DFT results

With TM, we obtain for the neutral Hf vacancy in Hf1 In1 Rh1 Ru1 (F-43m) (32-atom simulation cell) a DOS near EF (about ±0.4 eV) of 0.420 states/eV per atom.
Calculations on the neutral Al vacancy (site 4 of 4) in Al4 Ga2 In1 N7 (R3m) (42-atom simulation cell) with optB88-vdW (remark: doubtful: the moment doesn't fit the electron count, so bands are partly filled on this k-mesh) yield a total spin magnetic moment of the cell of 2.75 μB and a largest local spin magnetic moment μ_spin of 0.505 μB.
With BEEF-vdW, we obtain for the (100) surface of Au3Ge2 (P-1) (19.5 Å film) a DOS near EF (about ±0.2 eV) of 0.342 states/eV per atom.
Experimentally, Ge1 Mg2 O4 (spinel, Fd-3m) has an optical gap of 5.1 eV (film, spectroscopic ellipsometry). Calculations on the neutral Mg vacancy (site 1 of 2) in Ge1 Mg2 O4 (R-3) (42-atom simulation cell) with HSE yield a calculated largest energy gap near the Fermi level of 3.117 eV, a calculated energy gap between occupied and unoccupied states of 0.354 eV, a total spin magnetic moment of the cell of 2 μB and a largest local spin magnetic moment μ_spin of 0.672 μB.